{"compound": "AgIBr", "space_group": "P-1, No. 2", "method": "r2SCAN+rVV10", "mean Bader effective charge Q_B of Ag [e]": 0.48, "mean Bader effective charge Q_B of I [e]": 0.01, "mean Bader effective charge Q_B of Br [e]": -0.49}
{"compound": "CsVO5P", "space_group": "P212121, No. 19", "method": "r2SCAN+U", "mean Bader effective charge Q_B of Cs [e]": 0.92, "mean Bader effective charge Q_B of V [e]": 2.12, "mean Bader effective charge Q_B of P [e]": 3.87, "mean Bader effective charge Q_B of O [e]": -1.38}